Computed values

LAK on r2SCAN geometries predicts that an O atom (bonded to 2 Ga; 3.19 Å from the defect) at interstitial H (charge -1; as a hydroxyl; nearest metals Ga at 2.3 Å, Ga at 2.5 Å, Ga at 2.6 Å, Ga at 2.7 Å and Ga at 2.7 Å) in amorphous In-Ga oxide (In:Ga = 1:5) (remark: such values missed their lab check; a learned potential made the glass; metals trap two of the electrons, and in HSE06 such forms are almost never as stable as charge +1; includes a lasting rearrangement of the glass) has an oxygen-17 quadrupolar coupling C_Q of 5.45 MHz.

rev-vdW-DF2 predicts that the reaction HCN* → CH* + N* on Sc/Si-terminated ScSi(010) (axes c < a < b) (remark: not checked against measurements) has a ΔrE for separately adsorbed species of -0.19 eV.

DD-PBE0 on HSE06 geometries gives Zr on Hf's site next to interstitial O in HfO2 (space group Pca21) (charge +1, spin 1/2, about C1 symmetry, nucleus: O with 1 O at 1.31 Å, 1 Zr at 2.16 Å and 2 Hf at 2.19 to 2.84 Å, part of the defect, 1.31 Å from the atom with the most spin) (remark: this charge is never the stable one; the electron may be partly the host's own) a ¹⁷O isotropic hyperfine coupling constant of -28.2 MHz, a ¹⁷O anisotropic HFCC A_aniso (A∥ = A_iso + 2A_aniso) of -64.1 MHz, a quadrupolar coupling constant χ of oxygen-17 of -14.4 MHz and a spin density integrated over the atom's Voronoi cell of 0.352 electrons.

HSE06 hybrid DFT gives an O atom (bonded to 3 Zn at 1.84 to 2.28 Å and 1 In at 2.20 Å; 2.6 Å from the defect's centre; 2.8 Å into the amorphous InGaZn4O7 from the interface) at an O vacancy (charge +2; 2.2 Å into the amorphous InGaZn4O7 from the interface) in a stack of a-Al2O3/a-InGaZn4O7 stack (remark: one small model of the interface) an O IAO charge (ground state) of -1.22 e.